[HSE06] Hf2VGe2 (No. 127): computed band gap = 0.00 eV
[HSEsol] Ag2CoSnS4 (No. 82), +0.5% (001) biaxial strain: magnetic moment = 0.00 μB/atom
[PBEsol] Sr2Nb2O7 (No. 12): lowest optical phonon at the zone centre (negative if imaginary) = 84.76 cm⁻¹, mean electronic relative permittivity = 3.465, long-wavelength refractive index (mean over directions) = 1.861 [lab value: Sr2Nb2O7 (Cmc21): refractive index 2.17 (at 589 nm, greatest principal value)]
[PBEsol] TaMoCo5Ru (No. 123): volume = 11.8 Å³/atom
[PET-OMat-S (machine-learned potential)] Ba3LaAu4 (No. 123): elastic constant C44 = 10.09 GPa, Poisson's ratio (Hill average) = 0.331, longitudinal speed of sound in a polycrystal = 2.512 km/s, transverse speed of sound in a polycrystal = 1.264 km/s, elastic Debye temperature = 133.7 K
[AM05] vacancy-ordered double perovskite Cs2SnCl6 (Fm-3m): shear modulus (Hill average) = 4.87 GPa, Young's modulus (Hill average) = 12.30 GPa, elastic constant C11 = 13.92 GPa, elastic constant C12 = 5.93 GPa, elastic constant C44 = 5.57 GPa
[HSE06] La2SiO5 (No. 15): computed band gap = 5.57 eV [lab value: La2SiO5 (P21/c): optical gap 4.94 eV (undoped, indirect Tauc plot, diffuse reflectance)]
[LDA] TiMnCo4Sn2 (No. 129): magnetic moment = 0.85 μB/atom